Simulation summary

trigonal TlIn3N4 (P3m1), Al_In center (site 2 of 3), sublattice concentration 1/12; DFT-PBEsol; calculated HOMO-LUMO gap 0.000 eV
Ti2RuAl (P4/mmm), (110) surface, 8.8 Å film; DFT-PBE (remark: doubtful: it includes the strain energy of another functional's geometry); specific surface energy 1.81 J m⁻²
trigonal La3LuO6 (P3m1); DFT-PBE; formation energy from the elements -3.45 eV per atom
monoclinic W5Mo2 (C2/m); PET-OMat-S (machine-learned potential); bulk modulus B 281 GPa
monoclinic InGa2Al2As5 (0 1 0) (Cm), 4.1 Å slab; HSE06@PBE; VBM depth below vacuum 5.76 eV
monoclinic Bi4Sb2Te9 (C2/m); PET-OMAD-S+D3(BJ) (machine-learned potential); bulk modulus B 43 GPa
MgCu2-type BaPd2, Pt_Pd center, sublattice concentration 1/16; AM05; density of states N(E) averaged over approximately EF ± 0.4 eV 0.308 states/eV per atom
tetragonal LaIrIn5 (P4/mmm), Ag_Ir center, sublattice concentration 1/4; DFT-PBE; density of states N(E) averaged over approximately EF ± 0.4 eV 0.385 states/eV per atom
monoclinic Y3Sc4InN8 (Pm), neutral Y_Sc center (site 3 of 4), 32-site supercell, all Δμ = 0 relative to the elemental phases; DFT-PBE; energy of formation 0.43 eV
WMoSi4, (100) film, about 8 Å thick ({001} on the underlying tetragonal axes), with As for the outermost Si; WC; density of states N(E) averaged over approximately EF ± 0.2 eV 0.726 states/eV per atom
tetragonal TaNbCN (I-4m2); DFT-PBEsol; formation energy from the elements -0.90 eV per atom
tetragonal Ba2ZrSnO6 (P4/mmm), Ga_Sn center, sublattice concentration 1/4; vdW-DF-cx (remark: doubtful); net spin magnetic moment per cell 0.001 Bohr magnetons; maximum spin magnetic moment on a single atom 0.000 Bohr magnetons